acetic acid adsorbed on fluorinated α-Al2O3(0001), with 5.1 terminal F and 5.1 bridging F per nm², molecular adsorbate, areal density 0.73 nm⁻² by r²SCAN+rVV10 (remark: a bond of the surface opens) -> E$_{def}$,surf 1.10 eV, E$_{def}$(adsorbate) 0.21 eV, interaction energy of adsorbate and substrate frozen in their adsorbed geometries -3.24 eV, ΔE$_c$,nl on adsorption (nonlocal dispersion term) -0.26 eV
cubic ScAl [Pm-3m], aluminum-site potassium (KAl), Δμ$_i$ ≤ 0 and vacancy E$_f$ ≥ 0 as the only bounds on the rich limits, no limits from other compounds by PBEsol on r²SCAN geometries (remark: not checked against measurements) -> solution energy of K under Sc-rich conditions, relative to bulk K 3.43 eV, solution energy of K under Al-rich conditions, relative to bulk K 4.36 eV
amorphous In-Ga-Zn oxide (In:Ga:Zn = 2:1:1), O atom (of those within 4 Å) whose 1s level changes most at an O vacancy (charge +2) by HSE06 ΔSCF on r²SCAN geometries (remark: not checked against measurements; a learned potential made the glass; without the cell's charged background, about 0.2 eV higher per unit of positive charge; some sites aren't minima in HSE06; some sites include a lasting rearrangement of the glass) -> chemical shift of the O 1s binding energy with respect to its average in the defect-free film, averaged over the 3 O atoms bound to 3 In and 1 Ga 0.48 eV, O 1s ⟨ΔE$_b$⟩ over the 6 sites with bonds to 1 In, 1 Ga and 1 Zn (zero at the mean O binding energy of the film without defects) 0.34 eV
SiHF$_2$* → SiF$_2$* + H* on the Si-terminated Mo$_5$Si$_3$(110) surface by RPBE//rev-vdW-DF2 -> E$_a$ from the adsorbed reactant 0.82 eV
Cu [Fm-3m], randomly placed Ru atoms on Cu sites, 12.0 per 100 lattice sites, atoms at rest, averaged over directions by LDA + Kubo-Greenwood on PBEsol geometries -> residual resistivity ρ$_0$ 109 μΩ cm, residual electrical resistivity normalized by defect concentration 9.1 μΩ cm per % of sites
Ru(0001), with a quarter layer of O in hcp hollows (2×2), band of the symmetric C-H stretch of CH3 bonded to O (one mode per cell) at the reacting site after the step MeOH → OMe* + H* (MeOH dissociates at a bond to H), 1.0 nm² cell by DFT (PBEsol) (remark: the product may have lower forms) -> bond length averaged over the stretching bonds 1.103 Å
monoclinic zirconia [P2$_1$/c], calcium–nitrogen complex (CaZr–NO), charge +2, spin 1/2, on the O site with 3 Zr at a mean 2.09 Å, about C1 symmetry, nucleus: Zr with 7 O at 2.03 to 2.27 Å and 1 N at 2.58 Å, 2.58 Å from the atom with the most spin by HSE06 hybrid DFT (remark: the isotropic part is numerically unsure by about 3 MHz; the isotropic part lacks core polarization) -> ⁹¹Zr principal hyperfine coupling constant of smallest magnitude -9.34 MHz, intermediate-magnitude principal value of the ⁹¹Zr hyperfine tensor -10.6 MHz, ⁹¹Zr hyperfine interaction tensor eigenvalue of greatest magnitude -13.8 MHz
additional B atom in a-W$_2$N, in the deepest energy well of each simulation box, averaged over boxes by r2SCAN meta-GGA (remark: a most stable site has a host atom moved to another place, and a lower one may have been missed; a learned potential made the glass) -> distance from B to the nearest host atom 2.17 Å, nearest-neighbour count of B 7
zircon-type hafnium silicate, titanium–vacancy complex (TiHf–VO), charge -1, spin 1/2, about Cs symmetry, nucleus: Hf with 7 O at 2.09 to 2.27 Å, 3.63 Å from the atom with the most spin by DD-PBE0 on HSE06 geometries (remark: hardly checked against measurements for such a metal; the isotropic part lacks core polarization) -> isotropic hyperfine coupling constant of ¹⁷⁷Hf -1.59 MHz, ¹⁷⁷Hf dipolar HFC A$_{dip}$ (A∥ = A$_{iso}$ + 2A_dip) -0.08 MHz
a-Si$_3$N$_4$ (NH$_2$ areal density = 4.3 nm⁻², NH areal density = 4.3 nm⁻²), etch step (*N)2(*NH)SiF + H2O(g) → (*N)2SiF(OH)···*NH2 (H2O adding across the Si-N back bond (to *NH)), reacting Si with initial Si–F 1.61 Å and Si–N 1.70, 1.78 and 1.82 Å, 1.16 nm² supercell by RPBE//r²SCAN+rVV10 (remark: r2SCAN+rVV10 missed its lab check on barriers; its edge-sharing tetrahedra may be unusually reactive; one patch of a glass that a learned potential made; one site of one small amorphous model; the surface is metastable, as it has a lower form) -> forward barrier from the adsorbed state 2.28 eV, ΔE‡ measured from the separated reactants 2.06 eV
SrTiO$_3$-based perovskite alloy with 3 Nd on the Sr sublattice and 3 Al on the Ti sublattice per 8 formula units, constant-strain, single-domain values at 0 K for one stress-free quasirandom P1 structure, pseudocubic axes ordered a ≤ b ≤ c by r²SCAN+rVV10 with PBEsol's Born charges and ε∞ (remark: this method missed its lab check; the cell is polar, so this may be a frozen ferroelectric's response; omits the quantum motion that keeps real SrTiO3 non-polar) -> orientationally averaged static dielectric constant 82.4, static relative permittivity along the a axis 90.5, zero-frequency dielectric constant for E ∥ b 114, static relative permittivity along the c axis 42.8
a-HfO$_2$ functionalized with OH at 6.7 groups/nm², surface Hf atom (bonded to 7 O, and to Cl of the adsorbate; 3.3 Å below the adsorbate-free surface's top heavy atom) beside intact adsorbed SiMe2Cl2, 0.84 nm⁻² coverage by r²SCAN on r²SCAN+rVV10 geometries (remark: one small patch, and a learned potential made the glass; at best metastable, as a reacted form is lower; a bond of the surface opens) -> net Bader charge of the hafnium atom in the ground state 2.64 e, Bader charge on Hf in the core-hole state, including the charge of the hole 2.77 e
α-cristobalite SiO$_2$(101) surface with 4.9 NH$_2$/nm², band of the antisymmetric N-H stretch of weakly hydrogen-bonded NH2 bonded to Hf and Si (one mode per cell) at the reacting site after the step N-H* + HfCl4 → N-HfCl3* + HCl, lateral cell size 1.6 nm² by rev-vdW-DF2 (remark: not checked against measurements; one of several forms of this termination; the product may have lower forms) -> I$_{IR}$ per cell (E ⊥ surface) 8.1 km/mol
cubic rhodium [Fm-3m], brittle cleavage along a (111) sheet of Mn solutes occupying Rh lattice sites, Mn areal density 4.0 nm⁻², i.e. 1 per 4 in-plane primitive cells, uncharged cell, interlayer spacing 2.19 Å at the cut by PBEsol on rescaled r²SCAN geometries (remark: not checked against measurements) -> change in the work of rigid separation from the pure host value, per manganese atom 0.01 eV, rigid-block cohesive strength estimated at the separation of maximum traction in r2SCAN 36.7 GPa, relative change in peak traction compared with the pure crystal, estimated at the r2SCAN peak opening -3.1 %
interstitial H in amorphous In-Sn oxide (In:Sn = 5:1), charge -1, with H bonded to In at 1.93 Å, In at 2.15 Å, and 2.59 Å from the nearest O by r2SCAN meta-GGA (remark: a learned potential made the glass; this method's wavenumbers just missed their lab check) -> largest harmonic wavenumber of the hydrogen vibrations 1220 cm^-1, Bader atomic charge of H -0.50 e
bare W(110), C atom (bonded to H, N and 2 C; one of 2 alike) of intact adsorbed SiH3(NiPr2), coverage 0.88 per nm² by PBEsol ΔSCF on r²SCAN+rVV10 geometries (remark: not checked against measurements; partly dissociated, with a bond stretched by over 18%; at best metastable, as a reacted form is lower; the hole is probably overscreened in this small cell; a charge-transfer final state, so the main line may lie higher) -> core-level C 1s binding-energy shift (relative to C bonded to H, N and 2 C in gaseous SiH3(NiPr2), after adding the adsorbate-free surface's work function) -0.72 eV
clean Si-Co-Si trilayer-terminated CoSi$_2$(111), Hf atom (bonded to 4 I, and to Co and 3 Si of the surface) of intact adsorbed HfI4, 0.91 nm⁻² coverage by r²SCAN ΔSCF on r²SCAN+rVV10 geometries (remark: not checked against measurements; at best metastable, as a reacted form is lower; less sure for a transition metal in a compound) -> shift in Hf 4f7/2 core ionisation energy (binding energy plus adsorbate-free surface work function) relative to hafnium attached to 4 I in HfI$_4$ gas -2.14 eV, initial-state Hf 4f7/2 binding energy shift (vs. Hf bound to 4 I in gaseous HfI$_4$, work function of the adsorbate-free surface added) 0.18 eV, final-state (FS) term of the Hf 4f7/2 CLS (ref. Hf bound to 4 I in HfI$_4$ gas, adsorbate-free surface WF added) -2.32 eV
Mg/Sn co-doped rocksalt GaN with 25% Mg and 25% Sn on the cation sites, zero external stress, random alloy modelled by one Ga$_{24}$Mg$_{12}$Sn$_{12}$N$_{48}$ SQS by r²SCAN+rVV10 -> V/N$_{cation}$ 20.52 Å³
NH$_3$(a) → NH$_2$(a) + H(a) on the Mo(110) surface with a preadsorbed iodine density of 6.2 atoms/nm², simulation cell of 1.12 nm² in the surface plane by harmonic transition-state theory on RPBE//rev-vdW-DF2 (remark: any barrier to entering the layer is left out) -> base-10 logarithm of the reaction probability per incident gas molecule at 300 °C, if not blocked by the layer -10.7
cubic trimolybdenum silicide [Pm-3n], calcium diffusion by exchange with a vacancy, occupying the Mo lattice site, associated with a missing Mo atom by optB86b-vdW on r²SCAN geometries (remark: not checked against measurements; activation energies built on it missed their lab check) -> migration barrier E$_m$ (∥ [010]) 4.01 eV, upper bound on the barrier to 3D long-range migration, E$_m$ 4.16 eV, energy of the highest solute–vacancy exchange transition state above the lowest-energy solute–vacancy pair 4.01 eV
Si–Si bond cleavage in the SiGe cluster model Si(OH)$_3$-Si(SiH$_3$)$_2$GeH$_3$ by OH⁻ in aqueous solution, microsolvated by 3 extra waters, 1 mol/L etchant, associative route by r²SCAN-D4/SMD//B3LYP-D4 (remark: this method missed its lab check) -> Gibbs energy change ΔG for forming the prereaction complex from the separated reactants at 25 °C -28.9 kJ mol⁻¹, Gibbs energy of activation for TS1 measured from the separated reactants (Si-O formation and H transfer, 25 °C) 30.3 kJ mol⁻¹, ΔG(INT1, adduct) at 25 °C relative to separated reactants 7.1 kJ mol⁻¹, G$_{rel}$ of intermediate 2 after bond scission and attachment of a new group to the center (25 °C, reference: separated reactants) -60.5 kJ mol⁻¹, Gibbs free energy of TS3 (H transfer) relative to the separated reactants at 25 °C -49.2 kJ mol⁻¹, Gibbs free energy of the product complex relative to the separated reactants at 25 °C -102.1 kJ mol⁻¹
anatase titanium dioxide, platinum interstitial (Pt$_{\mathrm{i}}$), ground-state configuration along the migration path by DFT (PBEsol) (remark: not checked against measurements) -> V$_{rel}$ (q = +2, E$_F$ = VBM) 10.8 Å³, relaxation volume of the defect with charge +2, electron chemical potential at the CBM 8.4 Å³
cubic platinum dialuminide [Fm-3m], fluorite structure, (001)[110] shear, other stress components relaxed by r2SCAN meta-GGA (remark: past the first instability in r2SCAN) -> strain energy at 10.5% shear strain 28.8 meV/atom, strain energy at 14% shear strain 50.0 meV/atom, strain energy at 17.5% shear strain 75.6 meV/atom, strain energy at 21% shear strain 104.3 meV/atom, strain energy at 24.5% shear strain 137.0 meV/atom, strain energy at 28% shear strain 173.4 meV/atom
interstitial Ir in amorphous Y$_2$O$_3$, charge state 0, averaged over cells by r2SCAN meta-GGA (remark: a learned potential made the glass) -> Bader charge of Ir at the start of migration -0.23 e, total spin moment at the initial state (IS) of the hop 1 μB, minimum Ir–neighbour separation at the beginning of the migration path 1.94 Å, network deformation energy of the glass in the initial configuration of the diffusion hop 1.33 eV
HZO [Pc], aluminum–gallium complex (AlHf–GaHf), polar orthorhombic phase, Hf and Zr in alternate (001) planes, charge -1, spin 1/2, about C1 symmetry, nucleus: Zr with 7 O at 2.02 to 2.31 Å, 2.22 Å from the atom with the most spin by r²SCAN on HSE06 geometries (remark: this charge is never the stable one; the sign means little, as η is near 1) -> ⁹¹Zr nuclear quadrupole coupling constant (NQCC) -31.9 MHz
interstitial Sr in amorphous La$_2$O$_3$, charge state +2, ground-state site in each structural model, averaged over models by r2SCAN meta-GGA (remark: this method missed its lab check; a learned potential made the glass) -> nearest-neighbor distance of Sr 2.44 Å
cubic iridium [Fm-3m], Ar bound to a monovacancy, Ar in 12-fold Ir coordination by r2SCAN meta-GGA -> closest Ar-Ir contact 2.80 Å, distance from Ar to the nearest ideal Ir lattice site (vacant) 0.00 Å
InGaZnO$_4$ (amorphous, surface OH: 6.9 nm⁻²), band of the rock of CH3 bonded to C (mixed with the C-C stretch of CH3 bonded to C; the 3rd highest in wavenumber of 3 such; 2 modes per cell) at the reacting site after the step O-AlMe(OiPr)* + H2O → O-Al(OH)(OiPr)* + CH4 (earlier: AlMe2(OiPr) monomer binds at O-H and loses Me as CH4), lateral cell size 1.2 nm² by r²SCAN+rVV10 (remark: such values missed their lab check in r2SCAN+rVV10; one small patch, and a learned potential made the glass; the product may have lower forms) -> harmonic vibrational frequency (intensity-weighted average) 938 cm^-1, harmonic band position after H → D exchange 717 cm^-1
the reaction Ti(CH3)Cl* → TiCl* + CH3* on Al-terminated Al3Ti(110) precovered with 5.7 Al(CH3) per nm², 1.4 nm² cell by harmonic transition-state theory on r²SCAN+rVV10//rev-vdW-DF2 (remark: the same calculation in rev-vdW-DF2 missed its lab check on clean surfaces' barriers; the layer rearranges into a lower form than its reference; the layer has a lower arrangement that the search missed; the saddle has no imaginary mode on a rigid slab; the search may have missed a lower arrangement of the layer) -> base-10 logarithm of the per-site reverse rate constant in s⁻¹ at 300 °C and unit coverages 5.7
reaction Ti(N(CH3)2)4* → Ti(CH3NCH2)(N(CH3)2)3* + H* on Si-terminated C54-TiSi2(111) precovered with 13.2 H per nm², simulation cell of 1.82 nm² in the surface plane by r²SCAN+rVV10//rev-vdW-DF2 (remark: the same calculation in rev-vdW-DF2 missed its lab check on clean surfaces' barriers; the layer has a lower arrangement that the search missed; the surface itself rearranges; counts from the reactant's rearranged layer; the search may have missed a lower arrangement of the layer; may include a further rebuilding of the surface; any barrier to entering the layer is left out) -> transition-state energy relative to the gas-phase reactant -0.58 eV
H atoms adsorbed on the η2-phase CuAl (001) surface, Al/Cu-terminated, in the b < c < a cell setting, simulation cell of 1.23 nm² in the surface plane by rev-vdW-DF2 (remark: the surface itself rearranges; at best metastable in rev-vdW-DF2; may be far too high, as forms that rebuild the surface were set aside) -> φ (coverage 23.5 nm⁻²) 4.92 eV, mean Bader partial charge summed over each adsorbate, at 23.5 adsorbates per square nanometer -0.62 e
rutile tin dioxide, tin-site osmium (OsSn), spin state with total moment 2 μB for defect charge +2 and 3 μB for defect charge +1, metastable form of the defect at charge +2 by HSE06 + one-dimensional multiphonon theory (remark: other routes probably dominate; depends on where the coupling is taken; such values missed their lab check badly, and real capture can be far faster) -> electron trapping cross-section at room temperature, direct multiphonon mechanism, trap charge +2 before capture 2e-21 cm², electron trapping cross-section at 150 K, direct multiphonon mechanism, trap charge +2 before capture 1.1e-21 cm², electron trapping cross-section at 450 K, direct multiphonon mechanism, trap charge +2 before capture 5.4e-21 cm², electron capture coefficient C$_n$ at room temperature by direct multiphonon capture, initial charge state +2 4.9e-14 cm³/s, local Arrhenius activation energy of the electron-capture cross-section σ$_n$ at about 300 K, trap charge +2 before capture 0.05 eV